Calculated properties

PBEsol gives the Co-Rh compound Co8Rh3 (C2/m, monoclinic) an average of the 12 shortest interatomic distances from the Rh site of 2.531 angstrom.